First-principles data

Q: What does kinetic Monte Carlo on r²SCAN (VASP) give for the oxygen adlayer formed by exposing W(110) to 10 langmuirs of O2 at 300 K?
A: The surface coverage of O atoms is 0.25 ML.

Q: What does kinetic Monte Carlo on r²SCAN (VASP) give for oxygen on Ru(0001), after 3 L of O2 at 400 K?
A: The surface coverage of O atoms is 0.085 ML.